First-principles data

* monoclinic SrSn₅Se₆ [C2/m, monoclinic]: r²SCAN shifted to the HSE06 gap+SOC calculated absorption onset relative to the band gap 0.33 eV, photon energy hν at the 10 per micron onset of direct absorption 1.14 eV, 589 nm absorption coefficient due to k-conserving transitions 58 per μm, ideal solar cell efficiency η (thickness L = 0.5 μm, direct absorption) 5.5 %
* MnCu2Zn8 [P-1]: DFT (r2SCAN) number of 3d electrons per manganese atom in filled states 5.9, centre of gravity of the occupied Mn 3d states with respect to the Fermi energy -2.97 eV, number of 3d electrons per copper atom in filled states 9.8, centre of gravity of the occupied Cu 3d states with respect to the Fermi energy -3.53 eV, number of 3d electrons per zinc atom in filled states 10, centre of gravity of the occupied Zn 3d states with respect to the Fermi energy -7.94 eV